Simulation summary

Sr4Pd5ZnP6 (space group Immm) was studied in r2SCAN, where its volume per atom equals 19 Å³/atom.
triclinic K2HgZn2H6 (space group No. 2) was studied in HSE06, where its calculated minimum direct band gap equals 4.05 eV, its calculated band gap with SOC equals 3.48 eV and its calculated direct band gap with SOC equals 3.92 eV.
Cs2TiSe2S (space group P-1) was studied in r2SCAN+rVV10 shifted to the HSE06 gap, where its index of refraction at 9° to the a-axis for a wavelength of 589 nm equals 2.03, its refractive index n at 34° from [010] (λ = 589 nm) equals 2.31 and its n(589 nm) nearly ⊥ ab equals 2.35.
triclinic CaLaAgFeO6 (space group No. 1) was studied in r2SCAN+U, where its elastic stiffness C45 equals -2.1 GPa, its elastic stiffness C46 equals 3.9 GPa and its elastic stiffness C56 equals -1.3 GPa.